Computed values

* clean Cu2O(111), surface Cu atom (bonded to O, and to Zn of the adsorbate; 1.2 Å below the adsorbate-free surface's top heavy atom) beside reacted ZnEt2 (split into C2H5Zn (on Cu and O) and C2H5O (with O from the slab, with no bond to the surface)), coverage 0.81 per nm²: r2SCAN+rVV10 (remark: another termination may be more stable; the surface is metastable, as it has a lower form; includes a rearrangement of the slab; other products may be lower) bond length Cu-O 1.96 Å, bond length Cu-Zn (to the adsorbate) 2.60 Å